CuAl2-type NiTa2 (100) [#140], thickness t = 9.2 Å by HSE06 hybrid DFT -> mean density of states in a window of roughly ±0.2 eV centred on E_F 0.735 states/eV per atom
Cd2HgS3 (cadmium mercury sulfide) [#8], P-on-S substitution (site 2 of 6), substitution level 1/18 by r2SCAN+SOC (remark: doubtful: it includes the strain energy of another functional's geometry) -> ΔE_sub 2.3 eV
PtSbTe (001) [#198], thickness t = 6.5 Å by GGA-PBEsol (remark: doubtful: the cells may differ in a second way, such as a distortion that only some of them made, so their differences needn't come from the stated change) -> surface energy γ 0.6 J/m2
Ti3B4 (titanium boride) [#12], Au-on-Ti substitution (7-fold site), substitution level 1/15 by GGA-PBEsol -> ΔE_sub 2.6 eV
Ga2AlAsSe3 [Cm], Hg substituting for Al, 1 in 6 by HSE06 hybrid DFT -> calculated energy gap between occupied and unoccupied states 0.000 eV
La-Cu-In compound LaCu10In [#47], neutral Cu vacancy defect (site 2 of 5), 24 atoms per supercell by r2SCAN meta-GGA -> average displacement of first-nearest-neighbor atoms away from the defect site 0.014 Å, maximum host-atom displacement 0.034 Å
Mg2Hg3Zn2SbTe6 [P1], middle pair by GGA-PBEsol (remark: doubtful: the cells may differ in a second way, such as a distortion that only some of them made, so their differences needn't come from the stated change) -> E(pair) − E(isolated defects) 0.180 eV
Ag7In3 [C2/m], (100) surface, 7.3 Å film by HSE06 hybrid DFT -> mean density of states in a window of roughly ±0.2 eV centred on E_F 0.418 states/eV per atom
Eu-Zn-Sn compound EuZn2Sn2 [#129], neutral Sn vacancy defect (5-fold site), 30-atom host supercell, chemical potentials taken from the elemental phases by GGA-PBEsol (remark: doubtful) -> energy of formation 0.6 eV
Al5InP3Sb3 [#156], Zn-on-In substitution, substitution level 1/4 by TPSSh -> calculated energy gap between occupied and unoccupied states 0.000 eV
Mg4La5Ag [P4/mmm] by GGA-PBEsol -> mean density of states in a window of roughly ±0.4 eV centred on E_F 1.017 states/eV per atom
MgCr3VS8 (magnesium chromium vanadium sulfide) [#160], Pb-on-Cr substitution, substitution level 1/6 by PBEsol+DMFT -> largest screened d-shell local moment in the paramagnetic phase 3.089 μB, largest instantaneous d-shell moment m_inst 3.319 μB
Ag-In-Bi compound Ag2In3Bi [#42], (110) face, thickness t = 7.4 Å by SevenNet-l3i5 (machine-learned potential) -> surface energy γ 0.4 J/m2
Fe2Ru4InGa [P4/mmm] by GGA-PBEsol -> mean density of states in a window of roughly ±0.4 eV centred on E_F 0.930 states/eV per atom, spin polarisation of the electronic states near the Fermi level 28.87 %, largest atomic spin magnetic moment 2.892 μB
Sn3SeTe2 [P-3m1], S substituting for Se, 1 in 4 by r2SCAN meta-GGA (remark: doubtful: the cells may differ in a second way, such as a distortion that only some of them made, so their differences needn't come from the stated change) -> ΔE_sub -0.1 eV
Zn3SSeTe (100) [#44], thickness t = 8.1 Å by MACE-MPA-0 (machine-learned potential) -> surface energy γ 0.2 J/m2